[rev-vdW-DF2] alpha-cristobalite SiO2 (101) surface carrying 4.9 × 10¹⁴ single silanols/cm², band of the O-H stretch of hydrogen-bonded OH bonded to Si (one mode per cell) at the reacting site before the step O-HfCl3* + MeOH → O-HfCl2(OMe)* + HCl (earlier: HfCl4 binds at O-H and loses Cl as HCl), cell covering 1.6 square nanometres (remark: not checked against measurements): infrared intensity (per cell, field normal to the surface) = 120 km/mol
[r²SCAN+rVV10] amorphous InGaZnO4 with 6.9 OH/nm², band of the antisymmetric C-H stretch of CH3 bonded to Al (2 modes per cell) at the reacting site after the step O-H* + O-AlMe2* → (O)2AlMe* + CH4 (earlier: AlMe3 monomer binds at O-H and loses Me as CH4), cell covering 1.2 square nanometres (remark: not checked against measurements; one small patch, and a learned potential made the glass; noisy force constants; the product may have lower forms): infrared intensity (per cell, field normal to the surface) = 3.6 km/mol
[r²SCAN+rVV10] otherwise H-covered Si(001)-2×1, band of the Ge-B stretch of BH2 bonded to Ge and Si (mixed with the wag of BH2 bonded to Ge and Si; bend of SiH bonded to B and two Si; the higher in wavenumber of 2 such; one mode per cell) at the reacting site after the step BH3(g) → BH2* + H* (at the two atoms of one dimer (bare Si and bare Ge)), 2.4 nm² cell (remark: not checked against measurements; other bonds also changed, which the equation doesn't show; the product may have lower forms): infrared intensity (per cell, field normal to the surface) = 0.5 km/mol
[PBEsol] amorphous HfO2 with 6.7 OH/nm², band of the bend of OH bonded to two Hf (mixed with the antisymmetric Hf-O stretch of O bonded to two Hf; the 2nd highest in wavenumber of 4 such; 2 modes per cell) at the reacting site after the step O-H* + HfCl4 → O-HfCl3* + HCl, cell covering 1.2 square nanometres (remark: not checked against measurements; one small patch, and a learned potential made the glass; the product may have lower forms; rough, from few k-points): infrared intensity (per cell, summed over both in-plane directions) = 490 km/mol